Computed values

| Compound | Symmetry | System | Functional | Calculated band gap [eV] |
|---|---|---|---|---|
| SnZnO2 | P-6m2 | on the lattice of CuZnO2 | r²SCAN | 0.00 |